1. Cl-terminated Ge(001)-(2×1), reaction SiH4(g) + Cl* → H* + SiH3Cl(g) (exchange with a surface group; the two bonds swap partners) at a surface Ge atom, 2.56 nm² cell: r2SCAN+rVV10 (remark: not checked against measurements) barrier height referenced to the adsorbed state 1.23 eV, apparent activation energy (TS relative to the separated reactants) 1.11 eV, barrier for the back reaction of the adsorbed products 1.49 eV, energetic span δE, max(Ej − Ei) with state j after state i, desorption included 1.23 eV
2. low-density non-crystalline InGaZnO₄ (mass density 5.53 g/cm³), Ga atom (neighbours O at 1.83, 1.85 and 1.87 Å; H at 1.63 Å; nearest metal Ga at 3.10 Å; 1.63 Å from the defect) at an O vacancy holding one H (charge +1; as H on metal; the missing O was bonded to 1 Ga and 2 Zn; nearest metals Ga at 1.7 Å, Zn at 1.8 Å, Zn at 2.4 Å, Zn at 3.3 Å and Zn at 3.4 Å): DFT (r2SCAN) (remark: not checked against measurements; a learned potential made the glass; without the cell's charged background, about 0.2 eV higher per unit of positive charge; with the core hole its sign may differ) initial-state ΔBE(Ga 1s) vs. the Ga mean in the defect-free film 0.64 eV, initial-state Ga 1s core-level binding energy shift relative to the same atom in the defect-free structure 0.62 eV
3. orthorhombic Pd₅Ga₃ in Pbam, r2SCAN structure, axes c < a < b: hybrid DFT (HSE06) ρλ along the a axis at constant λ 19.2 ×10⁻¹⁶ Ω m², ρ₀λ product along b (constant mean free path approximation) 20.5 ×10⁻¹⁶ Ω m², ρ₀λ product along c (constant mean free path approximation) 15.0 ×10⁻¹⁶ Ω m², resistivity times electron mean free path (same λ for all states, from the directional mean of the conductivity) 17.9 ×10⁻¹⁶ Ω m²
4. the reaction CH3OH* → CH2OH* + H* on Ni/Si-terminated NiSi(010) (axes b < a < c): harmonic transition-state theory on rev-vdW-DF2 (remark: this method missed its lab check on barriers) log10 kf(200 °C) in s⁻¹ -0.6, log10 kf(300 °C) in s⁻¹ 1.6, log10 kf(400 °C) in s⁻¹ 3.2, log10(k_rev/s⁻¹) at 300 °C, per site at unit coverages -1.6, log10 of the reactive sticking probability at 300 °C -7.4
5. gas-phase oxidative addition RhCp + CH4 → RhH(CH3)Cp: ωB97M-V//ωB97X-D3(BJ) Eckart κ(T) at T = 100 °C for the highest TS of the reaction on the singlet surface 1.4, Eckart κ(T) at T = 200 °C for the highest TS of the reaction on the singlet surface 1.2, Eckart κ(T) at T = 300 °C for the highest TS of the reaction on the singlet surface 1.1, Eckart κ(T) at T = 400 °C for the highest TS of the reaction on the singlet surface 1.1
6. V_O near the interface of orthorhombic Hf₀.₅Zr₀.₅O₂ with its (100) face on amorphous SiO₂, 1.8 Å into the orthorhombic Hf0.5Zr0.5O2 from interface 1, at a site bonded to 2 Hf + 1 Zr: DFT (r2SCAN) (remark: one site in one model; shallow levels aren't counted; the defect moves or rebonds away from this site) stable charge state with the Fermi level at the VBM of orthorhombic Hf₀.₅Zr₀.₅O₂ 2 e, lowest-formation-energy charge state at the CBM of orthorhombic Hf₀.₅Zr₀.₅O₂ -2 e
7. the gas-phase dissociation V(OiPr)⁻ → V + OiPr⁻: ωB97M-V//ωB97X-D3(BJ) (remark: not checked against measurements; a ground state's spin is unsure) dissociation energy at 0 K 2.85 eV
8. amorphous In-Ga-Zn-O (In:Ga:Zn = 1:3:6), Ga atom (neighbours O at 1.81, 1.82 and 1.93 Å; nearest metal Ga at 2.65 Å; 1.89 Å from the defect) with the most spin in its sphere at an O vacancy holding one H (charge 0; as H on metal; the missing O was bonded to 1 In, 2 Ga and 1 Zn; nearest metals Ga at 1.7 Å, Ga at 1.9 Å, Zn at 1.9 Å, In at 2.6 Å and Ga at 3.2 Å): HSE06 on r2SCAN geometries (remark: a learned potential made the glass; this form is never the stable one in HSE06) atomic s spin population ρs in the PAW sphere 0.056 electrons, l = 1 projected spin population in the atom's PAW augmentation sphere 0.089 electrons, d contribution to the atomic spin moment inside the PAW sphere 0.015 electrons
9. 2H-WS₂ (space group P63/mmc) with As replacing 1% of the S atoms (3.7×10²⁰ cm⁻³), bulk layered crystal, periodic array of neutral dopants, at the undoped r2SCAN+rVV10 lattice, site symmetry 3m: r2SCAN+rVV10 (remark: not checked against measurements) average bond length around As 2.542 Å, distance of As from the ideal lattice position 0.19 Å, average distance from the original host atom to its nearest neighbors before substitution 2.409 Å
10. hydroxylated α-cristobalite SiO₂(101) with 4.9 single silanols per nm², reaction O-TaCl4* + ZnEt2 → O-TaEtCl3* + ZnEtCl (ligand swap with a co-reactant; following O-H* + TaCl5 → O-TaCl4* + HCl; the grafted Ta is bonded to one O and one OH of the surface), 1.63 nm² cell: RPBE//r2SCAN+rVV10 (remark: not checked against measurements) ΔE_ads before reaction (negative if bound) 0.59 eV, energy of reaction between isolated reactants and isolated products -0.43 eV, overall reaction energy at the best site found, separated reactants to separated products -0.25 eV, reaction energy to the adsorbed product state, referenced to the separated reactants, before desorption 0.28 eV, desorption energy of the gaseous product -0.70 eV
11. Cu₂O(100) with 5.6 bridging OH/nm² (model of native copper oxide), reaction O-H* + Ru(EtCp)2 → O-Ru(EtCp)* + EtCpH (Ru(EtCp)2 = bis(ethylcyclopentadienyl)ruthenium), 1.43 nm² cell: r2SCAN+rVV10 Bader partial charge on the reacting O atom in the transition-state structure -1.12 e, Bader partial charge on the reacting H atom in the transition-state structure 0.39 e, Bader partial charge on the reacting Ru atom in the transition-state structure 0.77 e
12. gaseous Ir(acac)(chd), name: (acetylacetonato)(1,3-cyclohexadiene)iridium: ωB97M-V//ωB97X-D3(BJ) change in cation energy upon geometry optimization from the neutral structure -0.20 eV
13. surface-hydroxylated α-Al₂O₃(0001) with bridge-bonded OH at an areal density of 15.3 nm⁻², band of the O-H stretch of weakly hydrogen-bonded OH bonded to two Al and Mo (one mode per cell) at the reacting site after the step O-H* + O-MoF5* → (O)2MoF4* + HF (earlier: MoF6 binds at O-H and loses F as HF), 1.4 nm² cell: r2SCAN+rVV10 (remark: such values missed their lab check in r2SCAN+rVV10; the product may have lower forms; rough for a hydrogen-bonded group) fundamental frequency in the Morse oscillator model 3573 cm-1
14. tetragonal MoSi₂ in I4/mmm, C11b structure, in biaxial tension in (110), equal strains in the plane, free along its normal: DFT (r2SCAN) out-of-plane strain at 0.8% biaxial strain -0.3 %, out-of-plane strain at 2% biaxial strain -0.7 %, out-of-plane strain at 4% biaxial strain -1.3 %, out-of-plane strain at 6% biaxial strain -1.9 %, out-of-plane strain at 8% biaxial strain -2.4 %
15. reaction Ir(acac)* → Ir(CH3C(O)CHC(CH2)O)* + H* on Si-terminated IrSi(011) (axes b < a < c), acac: acetylacetonate: optB88-vdW//rev-vdW-DF2 (remark: the same calculation in rev-vdW-DF2 missed its lab check) forward activation barrier from the adsorbed reactant 0.72 eV
16. interstitial O at the asymmetric 52.2° grain boundary (3 -4 0)/(2 -11 10) (Σ75) in fcc Rh, site ranked 52 of 164 from the most stable by a learned potential, 0.92 solute atoms per nm²: DFT (r2SCAN) (remark: not checked against measurements; the solute changed the boundary's structure) E_seg relative to the most stable site in bulk Rh (negative if bound) -0.88 eV